Calculated properties

DFT (PBE) gives cubic digold sulfide (Pn-3m) (pressurized to 2 GPa) a hole mass (harmonic mean over directions) of 0.482 m_e.
DFT (PBE) predicts that rock-salt barium monoselenide has a hole mass (harmonic mean over directions) of 0.491 m_e, a shear modulus (Hill average) of 21.18 GPa, a Young's modulus (Hill average) of 53.10 GPa, an elastic constant C11 of 79.89 GPa, an elastic constant C12 of 13.92 GPa and an elastic constant C44 of 15.62 GPa.
DFT (PBEsol) gives zinc-blende boron monophosphide (under biaxial strain of +1.2% in the (001) plane) a hole mass (harmonic mean over directions) of 0.269 m_e, an energy relative to the unstrained cell of 3.610 meV/atom and a mean in-plane stress, positive in tension of 4.488 GPa.
DFT-LDA gives cubic HfPdSi (F-43m) a hole mass (harmonic mean over directions) of 0.548 m_e, a shear modulus (Hill average) of 67.30 GPa, a Young's modulus (Hill average) of 178.2 GPa, an elastic constant C11 of 230.7 GPa and an elastic constant C12 of 137.9 GPa.
GLLB-SC predicts that rock-salt calcium monosulfide (Fm-3m) has a hole mass (harmonic mean over directions) of 0.598 m_e.
DFT (PBE) gives parascandolaite (potassium trifluoromagnesate) (remark: doubtful) a hole mass (harmonic mean over directions) of 2.691 m_e.
r2SCAN meta-GGA predicts that tetragonal B2NP (P-4m2) has a hole mass (harmonic mean over directions) of 0.275 m_e.
r²SCAN+D3(BJ) predicts that rock-salt SrSe (Fm-3m) (-0.8% uniaxial strain along [110]) has a hole mass (harmonic mean over directions) of 0.466 m_e, an energy relative to the unstrained cell of 0.539 meV/atom and a uniaxial stress, positive in tension of -0.537 GPa.